When NiSi₂ in Fm-3m, no. 225 (fluorite lattice, pulled along [100], free to deform laterally and in shear) is calculated with r2SCAN (remark: past the first instability in r2SCAN), the stiffness of the softest long-wavelength acoustic wave (at 40% tensile strain) is -9.2 GPa, the stiffness of the softest long-wavelength acoustic wave (at 42.5% tensile strain) is -18.0 GPa, the stiffness of the softest long-wavelength acoustic wave (at 47.5% tensile strain) is -42.2 GPa and the stiffness of the softest long-wavelength acoustic wave (at 52.5% tensile strain) is -39.2 GPa.

When an ordered monolayer of the carboxylic acid C11H5F17O2 (R-COOH → RCOO* + ½ H2, R = 1H,1H,2H,2H-perfluorodecyl) on bare CoSi2(111), ending in a Si-Co-Si trilayer is calculated with optB88-vdW on rev-vdW-DF2 geometries (remark: not checked against measurements; a small difference, which magnifies errors), the reaction energy per added molecule (on going from 2.34 to 2.73 per nm², negative if favourable) is -1.3 eV and the reaction energy per added molecule (on going from 2.73 to 3.28 per nm², negative if favourable) is -3.3 eV.

When a free-standing (101) film of 6 cation layers cut from tetragonal (P42/nmc) Hf0.5Zr0.5O2 (indexed on a 3.6 × 3.6 × 5.2 Å cell, Hf and Zr in alternate planes, bare, doped with 1 La for Hf and 1 F for O per 45 Å² cell, dopants in the second cation layer) is calculated with one-shot HSE06 on r2SCAN+rVV10 orbitals and geometries (remark: not checked against measurements; includes a move of the F to the surface), the solution energy (taking up hexagonal La2O3 and HF and giving off monoclinic HfO2 and H2O) is -1.159 eV per La.

We ran rev-vdW-DF2 on the surface reaction CH₃CH₂CH_ads → CH₃CH₂C_ads + H_ads on tetragonal MoSi₂(110) terminated by both Mo and Si atoms and found that its C-H distance in the transition state (breaking bond) is 1.59 Å, its magnitude of the transition state's imaginary frequency (rigid slab) is 816 cm-1, its net Bader charge on the adsorbate in the transition state is -1.54 e and its zero-point correction to the forward barrier is -0.11 eV.

We ran transition-state theory on rev-vdW-DF2//r2SCAN+rVV10 on the reaction TiCl4 → TiCl3* + Cl* (dissociative adsorption) on bare InP(110) (1.47 nm² cell) (remark: r2SCAN+rVV10 missed its lab check on barriers) and found that its log10 of the rate constant of crossing the barrier in s⁻¹ (from the adsorbed state, 100 °C) is 10.4, its log10 of the rate constant of crossing the barrier in s⁻¹ (from the adsorbed state, 200 °C) is 10.9, its log10 of the rate constant of crossing the barrier in s⁻¹ (from the adsorbed state, 300 °C) is 11.2 and its log10 of the rate constant of crossing the barrier in s⁻¹ (from the adsorbed state, 400 °C) is 11.5.

When a shorted capacitor of polar (Pca21) ZrO2 (001) between Ti-ended TiN(111) electrodes (8 cation planes thick, rock-salt TiN strained to fit the film, abrupt single-domain model, polarization counted from cubic fluorite, with 1/2 O removed for each outermost cation at its top interface, polarized away from the top interface) is calculated with LDA on r2SCAN+rVV10 geometries (remark: not checked against measurements; a band edge is near the Fermi level in r2SCAN+rVV10, so carriers may spill into the film in the reference capacitor; electrons in the film probably pin an interface's barrier in the reference capacitor), the shift of the top interface's electron barrier from the stoichiometric interface's is -0.02 eV.

We ran r2SCAN on substitutionally Ce-doped MgZnO₂ (Pmc21, 6.25% of Mg sites, 1.3×10²¹ cm⁻³) (non-SOC calculation, ordered alloy host at its undoped r2SCAN lattice constants, periodic neutral impurity array) (remark: not checked against measurements; dopant states pin the Fermi level, so the carrier count is an estimate) and found that its Fermi level above the conduction band edge (undoped host with as many electrons in rigid bands) is 1.005 eV and its density of states at the Fermi level (undoped host with as many electrons in rigid bands) is 2.1e+21 per eV per cm³.

When an ordered monolayer of the alcohol C10H5F17O (R-OH → RO* + ½ H2, R = 1H,1H,2H,2H-perfluorodecyl) on bare Ag(111) surface (coverage 2.32 molecules nm⁻², 1 per surface cell) is calculated with r2SCAN+rVV10 on rev-vdW-DF2 geometries (remark: this kind of calculation missed its lab check; such changes were mostly too negative), the change in work function on coating is -0.03 eV.

We ran HSE06-D3(BJ)//r2SCAN+rVV10 on the etch step Br(g) → Br (on its neighbour Ge), with none of the surface's bonds parted (the first reaction of Br• near the Ge-Ge back bond of (*Ge)GeBr3; once the site has reacted with 2 HBr) on Ge(100)-(2×1), with one H on each dimer atom (1.28 nm² cell) (remark: this method missed its lab check on barriers; a barrierless path may exist; a lower path may exist; another bond may react more easily; its electronic state is in doubt; semilocal DFT tends to lower or remove radicals' barriers; the etchant has already bound at the start; the saddle covers only part of the step; the saddle may be that of another motion) and found that its reverse barrier is 0.03 eV.

We ran r2SCAN+rVV10 on the reaction Pd* + 2 Cl* + 2 HBr(g) → Pd vacancy + PdBr2(g) + 2 HCl(g) at a top Pd atom (originally bonded to 4 Cl) on (110) face of alpha-PdCl₂ (surface unit cell of 1.55 nm²) (remark: this method missed its lab check on which materials etch; another spin state is close in energy) and found that its overall reaction energy per atom removed is 4.67 eV.

We ran r2SCAN ΔSCF on r2SCAN+rVV10 geometries on a C atom (in C11H24HfN3, which has no bond to the surface; bonded to 3 H and N; one of 6 alike) of reacted HfCp(NMe2)3 (turned into C11H24HfN3 (with H from the slab, with no bond to the surface)) on TiN(111), with a full layer of O in the places of the next N, and H on one O in three (coverage 0.62 per nm²) (remark: its lab check passed, but had no case like this; an idealized termination; other products may be lower; the hole is probably overscreened in this small cell; a charge-transfer final state, so the main line may lie higher) and found that its core-level C 1s binding energy (from the Fermi level, calibrated to one measured line) is 287.33 eV.

We ran r2SCAN on an yttrium–vacancy defect pair (Y(Zr)–V(O)) in monoclinic ZrO₂ in P2₁/c, no. 14 (charge state +1, at the O site coordinated by 3 Zr at 2.05–2.16 Å) and found that its Bader charge of O (one atom 2.1 Å from the defect's centre) is -1.32 e, its Bader charge of O (one atom 2.3 Å from the defect's centre) is -1.32 e, its Bader charge of O (one atom 2.4 Å from the defect's centre) is -1.36 e, its Bader charge of O (one atom 2.5 Å from the defect's centre) is -1.37 e, its Bader charge of O (one atom 2.8 Å from the defect's centre) is -1.34 e and its Bader charge of Zr (one atom 2.8 Å from the defect's centre) is 2.61 e.

When a substitutional phosphorus impurity at the selenium site in 2H-WSe₂ in P6₃/mmc, no. 194 (2H polytype, at the measured lattice, charge 0, C3v symmetry, local vibrational mode: the highest of 2, 2-fold degenerate) is calculated with RPBE, the harmonic wavenumber is 354 cm-1.

When a surface Zn atom (bonded to 3 S, and to Br of the adsorbate; 0.1 Å below the adsorbate-free surface's top heavy atom) beside reacted HBr (split into Br (on Zn) and H (on S)) on bare zinc-blende ZnS(110) (coverage 0.82 per nm²) is calculated with PBEsol ΔSCF on r2SCAN+rVV10 geometries (remark: its lab check passed, but had no case like this; other products may be lower), the core-level Zn 2p3/2 binding-energy shift (relative to the substrate's own line) is -0.43 eV.

When a surface O atom (bonded to 3 Al, and to C of the adsorbate; 0.1 Å below the adsorbate-free surface's top heavy atom) beside intact adsorbed CH2 on bare α-Al2O3(0001) (coverage 0.73 per nm²) is calculated with r2SCAN ΔSCF on r2SCAN+rVV10 geometries, the core-level O 1s binding energy (from the vacuum level of the adsorbate-free surface, calibrated to one measured line) is 536.81 eV, the core-level O 1s binding-energy shift (relative to the substrate's own line) is 1.47 eV, the initial-state part of the O 1s shift (relative to the substrate's own line) is 1.25 eV and the final-state (screening) part of the O 1s shift (relative to the substrate's own line) is 0.22 eV.

When Mn at the coincidence interface of Rh(111) with N-terminated TiN(111) (substituting for Rh 1.0 Å from the interface plane, one solute atom per 1.00 nm², matched at 16:13 surface cells, rotated by 13.9°, TiN strained by -0.4% and -0.4%) is calculated with r2SCAN (remark: not checked against measurements; an idealized interface, with no sites tried inside the TiN), the segregation energy from a substitutional site in bulk Rh (negative if bound) is -0.28 eV.